Task: estimate the r2SCAN result for tetragonal Ca2Pd4SnSb3 [P-4m2, tetragonal].
Answer: modulus of elasticity in shear 16.7 GPa, Young's modulus (Y) 46.9 GPa, Poisson coefficient 0.41, theoretical density 7.34 g/cm^3, bulk modulus of elasticity 83.8 GPa and elastic anisotropy (universal index) 0.27

Q: What does r2SCAN give for orthorhombic Ni3Sn2 [Pnma, orthorhombic]?
A: The modulus of elasticity in shear is 68.1 GPa, the Young's modulus (Y) is 177 GPa, the Poisson coefficient is 0.30, the theoretical density is 9.25 g/cm^3, the bulk modulus of elasticity is 147 GPa and the elastic anisotropy (universal index) is 0.10.